Simulation summary

GaAl2PSb2 (space group No. 156), S_{P} center (next to 3 Al and 1 Ga), 1 in 6 / AM05 (remark: doubtful) / total spin moment ms of the cell 0.375 Bohr magnetons / largest local spin magnetic moment μ_spin 0.019 Bohr magnetons
NbVB (niobium vanadium boride) (space group No. 139), (100) surface, 9.9 Å film / SCAN+rVV10 / calculated band gap 0.00 eV